Simulation summary

amorphous Si3N4 with 4.3×10¹⁴ cm⁻² NH2 and 4.3×10¹⁴ cm⁻² NH, reaction CH3O3S* + H* → MeSO3H at a full inhibitor layer of methanesulfonic acid (bound by MeSO3H + NH2* → CH3SO3* + NH3; 3.4 per nm²), 1.16 nm² surface unit cell by transition-state theory on ωB97M-V//r2SCAN+rVV10 (remark: r2SCAN+rVV10 missed its lab check on layers' densities and losses; a lower path may exist; its edge-sharing tetrahedra may be unusually reactive; one patch of a glass that a learned potential made; the loss may only thin the layer; the slab has a lower form) => log10 of net reaction events per site per second at 150 °C, disregarding competing reactions -33.4, log10 of net reaction events per site per second at 250 °C, disregarding competing reactions -23.5, log10 of net reaction events per site per second at 350 °C, disregarding competing reactions -16.8, log10 of net reaction events per site per second at 450 °C, disregarding competing reactions -12.0
bare TiN(100), reaction [C2H6N]* + RuCp2 → C5H5* + [C2H6N]Ru(C5H5) (RuCp2 = bis(cyclopentadienyl)ruthenium) at a full inhibitor layer of bis(dimethylamino)dimethylsilane (bound by SiMe2(NMe2)2 → SiC4H12N* + C2H6N*; 1.1 per nm²), 1.78 nm² cell, gas at 10 Pa by transition-state theory on rev-vdW-DF2//r2SCAN+rVV10 (remark: not checked against measurements; a structure isn't fully relaxed; an upper limit; assumes that the by-product leaves freely; from a constrained structure, not a true saddle; its electronic state is in doubt; the final products' energy is unknown; with estimated vibrations) => log10 of net reaction events per site per second at 150 °C, disregarding competing reactions -36.3, log10 of net reaction events per site per second at 250 °C, disregarding competing reactions -29.3, log10 of net reaction events per site per second at 350 °C, disregarding competing reactions -24.5
amorphous Al2O3 surface bearing 7.2 OH groups per nm², reaction O-[C4H12NSi]* + MoOF4 → O-MoOF3* + [C4H12NSi]F at a full inhibitor layer of bis(dimethylamino)dimethylsilane (bound by SiMe2(NMe2)2 + H* → SiC4H12N* + C2H7N; 1.8 per nm²), less one molecule per cell,, 10 Pa gas pressure, 1.11 nm² cell by transition-state theory on HSE06-D3(BJ)//r2SCAN+rVV10 (remark: not checked against measurements; from a constrained structure, not a true saddle; one patch of a glass that a learned potential made; other bonds change too; the slab has a lower form; with estimated vibrations) => log10 of net reaction events per site per second at 250 °C, disregarding competing reactions 4.2
amorphous SiO2 surface bearing 4.1 OH groups per nm², reaction O-H* + HfCp(OMe)3 → O-Hf(C5H5)(OMe)2* + MeOH (HfCp(OMe)3 = (cyclopentadienyl)trimethoxohafnium) at a full inhibitor layer of acetic acid (bound by AcOH + OH* → C2H3O2* + H2O; 3.4 per nm²), 10 Pa gas pressure, 1.45 nm² cell by transition-state theory on HSE06-D3(BJ)//r2SCAN+rVV10 (remark: not checked against measurements; one patch of a glass that a learned potential made; the slab has a lower form; with estimated vibrations) => log10 of net reaction events per site per second at 150 °C, disregarding competing reactions -4.7, log10 of net reaction events per site per second at 250 °C, disregarding competing reactions -5.0, log10 of net reaction events per site per second at 350 °C, disregarding competing reactions -5.2